Calculated properties

With WC, we obtain for NiZrTi2 [P4/mmm] an electronic density of states near the Fermi level (within about 0.2 eV) of 0.987 states/eV per atom and an average vF of 2.682 10⁵ m/s.

Calculations on LaAgMgIn4 [P4/mmm] with DFT (LDA) yield an electronic density of states near the Fermi level (within about 0.2 eV) of 0.420 states/eV per atom.